DFT results

r2SCAN+rVV10 gives H-covered W(110) at a coverage of 14.2 H atoms/nm², starting from the clean surface (0.85 nm² surface cell) (remark: from a provisional projection) an avg. ICOHP (W–W back bonds, intact), before modification, surface W binding 3 added H of -2.60 eV and a post-modification mean ICOHP of surviving W-W back bonds at surface W bonded to 3 added H of -2.33 eV.